First-principles data

* 4H-SiC (space group P6<sub>3</sub>mc), missing C atom next to a missing C atom, C(k) and C(k) sites, total magnetization 1 μ_B (q = +1) and 0 μ_B (q = 0): r2SCAN + one-dimensional multiphonon theory with HSE06 coupling (remark: other routes probably dominate; such values missed their lab check badly, and real capture can be far faster) direct multiphonon capture cross-section at 300 K (hole capture at charge 0) 1.3e-18 cm²
* wurtzite GaN (space group P63mc), Os on Ga's site, net spin 0 μB at charge +1 and 1 μB at charge 0: HISS + one-dimensional multiphonon theory with HSE06 coupling (remark: from an extrapolated curve; other routes probably dominate; such values missed their lab check badly, and real capture can be far faster) direct multiphonon capture cross-section at 300 K (electron capture at charge +1) 6.5e-15 cm²
* InGaZnO4 (space group P2/m), Fe on Ga's site, with its cations ordered, net spin 4 μB at charge +1 and 5 μB at charge 0: HSE06 + one-dimensional multiphonon theory (remark: other routes probably dominate; depends on where the coupling is taken; such values missed their lab check badly, and real capture can be far faster) direct multiphonon capture cross-section at 300 K (electron capture at charge +1) 1.2e-17 cm², direct multiphonon capture cross-section at 150 K (electron capture at charge +1) 6.7e-18 cm², direct multiphonon capture cross-section at 450 K (electron capture at charge +1) 2.8e-17 cm², direct multiphonon capture coefficient at 300 K (electron capture at charge +1) 2.9e-10 cm³/s, activation energy of the capture cross-section near 300 K (electron capture at charge +1) 0.05 eV
* monoclinic HfO<sub>2</sub>, Ni substitutional on Hf, μ<sub>tot</sub>(q = +1) = 1 μB, μ<sub>tot</sub>(q = 0) = 2 μB: DD-r2SCAN + one-dimensional multiphonon theory with HSE06 coupling (remark: the same atoms are lower as another defect; the spin is unsure; the carrier changes its orbital on the way; the host also self-traps holes; from an extrapolated curve; such values missed their lab check badly, and real capture can be far faster) direct multiphonon capture cross-section at 300 K (hole capture at charge 0) 7.9e-16 cm²